DFT (PBEsol) predicts that V2MgCa2O8 (R-3m) (remark: doubtful) has a harmonic mean of the directional hole effective masses of 1.782 m0. rVV10 gives a nanosheet of Pt2HfS6 (R-3) (1 ML) a harmonic mean of the directional hole effective masses of 2.478 m0. r2SCAN meta-GGA gives TiSiC2 (Pmc21) a harmonic mean of the directional hole effective masses of 0.535 m0. DFT (PBEsol) predicts that Al4TeS5 (Imm2) (remark: doubtful) has a harmonic mean of the directional hole effective masses of 2.064 m0. PBEsol+D3 gives K2SCl6 (C2/m) (remark: doubtful) a harmonic mean of the directional hole effective masses of 1.971 m0. DFT (PBEsol) predicts that Ga4HgP4Se (R3m) has a harmonic mean of the directional hole effective masses of 0.237 m0, a VRH shear modulus G of 40.40 GPa, a VRH-averaged elastic modulus E of 103.2 GPa, an elastic stiffness constant C11 of 136.5 GPa and an elastic stiffness constant C12 of 44.62 GPa. HLE17 gives LuY3S4Te2 (C2) a harmonic mean of the directional hole effective masses of 2.199 m0. SCAN predicts that Ba4HfZrO8 (Cmmm) has a harmonic mean of the directional hole effective masses of 1.541 m0. r2SCAN+D3(BJ) predicts that GeBiTe3 (P-31m) has a harmonic mean of the directional hole effective masses of 0.372 m0, a VRH shear modulus G of 12.57 GPa, a VRH-averaged elastic modulus E of 31.90 GPa, an elastic stiffness constant C11 of 59.75 GPa, an elastic stiffness constant C12 of 19.57 GPa and an elastic stiffness constant C13 of 11.43 GPa. HSE06 hybrid DFT predicts that a nanosheet of CoO8Cl2 (R-3) (1 ML) has a harmonic mean of the directional hole effective masses of 3.762 m0 and a max. atomic spin moment ms of 2.718 μB. r2SCAN meta-GGA gives CaCu2SiTe4 (Fmm2) (remark: doubtful) a harmonic mean of the directional hole effective masses of 0.519 m0. LDA (VWN) predicts that a nanosheet of ZrSe2 (P6_3mc) (2-layer) has a harmonic mean of the directional hole effective masses of 0.167 m0. DFT (PBEsol) predicts that K2TlInAu4I8 (P222) (remark: doubtful: two programs disagree under PBEsol) has a harmonic mean of the directional hole effective masses of 2.322 m0. r2SCAN+D3(BJ) predicts that Zn3MgSeTe3 (Cm) has a harmonic mean of the directional hole effective masses of 0.329 m0. SOGGA gives Zn4HgSTe4 (Imm2) a harmonic mean of the directional hole effective masses of 0.137 m0. r2SCAN+rVV10 gives a nanosheet of WAg2Se4 (I-42m) (1 ML) a harmonic mean of the directional hole effective masses of 0.466 m0.